[r2SCAN+rVV10//rev-vdW-DF2] elementary step MoOCl₄* → MoOCl₃* + Cl* on Cl-covered Mo(110) with 8.0 preadsorbed Cl atoms per nm², A = 1.12 nm² (remark: the same calculation in rev-vdW-DF2 missed its lab check on clean surfaces' barriers; the layer rearranges into a higher form than its reference, and a lower one may exist; any barrier to entering the layer is left out; only an estimate, as no saddle converged): saddle-point energy with respect to the gaseous reactant = -1.43 eV